Calculated properties

We ran GGA-PBEsol on BaPt2Sb2 (C2/m) and found that its volume per atom is 23.7 Å³ per atom.
When Al5Co2Rh2Ru(010) (Cm, #8) (6.2 Å film) is calculated with r²SCAN, the work function Φ is 4.78 eV.
When HfPd2Ti3 (P4mm, #99) is calculated with r²SCAN, the lattice parameter a is 3.141 Å, the c-axis lattice parameter is 10.20 Å, the ρ is 8.825 g cm⁻³, the mean nearest-neighbour distance is 2.756 Å and the shortest interatomic distance d_min is 2.721 Å.
When a neutral aluminum-on-carbon antisite (next to 6 W) in AlCNbW (P-3m1, #164) (32-atom cell, from the pure elements) is calculated with optB88-vdW (remark: doubtful: it includes the strain energy of another functional's geometry), the defect formation enthalpy ΔHf is 4.59 eV.
We ran HSE06 on the (100) surface of BaMnCoP2 (I-4m2) (3.8 Å film) (remark: doubtful: it includes the strain energy of another functional's geometry) and found that its E_surf is 0.19 J/m2.
We ran r²SCAN on WRu3Al2 (P4/mmm) and found that its volume per atom is 13.8 Å³ per atom.
When iron incorporated on the ruthenium sublattice in CoO6RuSr3 (R-3c, #167) (1 in 4) is calculated with vdW-DF-C09 (remark: doubtful: the moment doesn't fit the electron count, so bands are partly filled on this k-mesh), the total spin magnetic moment of the cell is 17.71 μ_B and the largest local spin magnetic moment μ_spin is 2.579 μ_B.
When CaLa2O6Zr(11-20) (R-3, #148) (11.9 Å film) is calculated with LDA, the calculated bandgap energy is 3.37 eV.